DFT results

According to optB88-vdW//rev-vdW-DF2, SiCl4 on the (111) surface of nickel (remark: the same calculation in rev-vdW-DF2 missed its lab check) has a binding energy to the surface (negative if bound) of -0.57 eV and an energy of formation from HCl(g), SiH4(g) and H2(g) of -3.83 eV.

According to optB88-vdW//rev-vdW-DF2, AlH(CH3)2 on the Al-terminated RuAl(100) surface with a precoverage of 2.5 EtCp per nm² (lateral cell area: 1.61 nm²) (remark: the same calculation in rev-vdW-DF2 missed its lab check on clean surfaces; the layer rearranges into a higher form than its reference, and a lower one may exist; the search may have missed a lower arrangement of the layer) has a binding energy to the surface (negative if bound) of -1.25 eV.

At the rev-vdW-DF2 level, chd adsorbed on Ru(0001) precovered with 1.3 dmbd per nm² (1.59 nm² cell, chd: 1,3-cyclohexadiene, dmbd: 2,3-dimethylbutadiene) (remark: this method missed its lab check on clean surfaces) shows a binding energy to the surface (negative if bound) of -2.13 eV.

According to RPBE-D3//r2SCAN+rVV10, RuO4 adsorbed on amorphous HfO2 with 6.7 F per nm² (coverage 0.84 per nm², intact) (remark: not checked against measurements; the gap nearly closes, so it's sensitive to the cell and method; one small patch, and a learned potential made the glass; the surface is metastable, as it has a lower form) has a ΔE_ads (negative means binding) of -0.76 eV.